Computed values

At the PBEsol level, ruthenium grain-boundary diffusion along the CSL Σ5 (310)[001] symmetric tilt boundary in face-centred cubic rhodium (remark: the same calculation in r2SCAN missed its lab check) shows a migration barrier of the pair of substitutional Ru and a vacancy on Rh sites (along [001]) of 1.05 eV, a migration barrier of the pair of substitutional Ru and a vacancy on Rh sites (along [1-30]) of 1.18 eV and a migration barrier of the Ru interstitial or interstitialcy (along [001]) of 0.35 eV.